Zr2CoNiGe2 (P-4m2)
functional: DFT (PBEsol)
magnetic moment: 0.08 μB/atom

YMnFeGe2 (I-4m2), (100) facet, 5.8 Å thick layer
functional: r2SCAN meta-GGA
magnetic moment: 1.16 μB/atom

CoPt3Ni2 (C2/m), (100) facet, 12.9 Å thick layer
functional: r2SCAN meta-GGA
magnetic moment: 0.82 μB/atom

IrCo3Ni2 (P3m1), (11-20) facet, 5.1 Å thick layer
functional: HSE06 hybrid DFT
remark: doubtful: the run may have ended in a false, metastable or unconverged electronic or spin state
magnetic moment: 1.47 μB/atom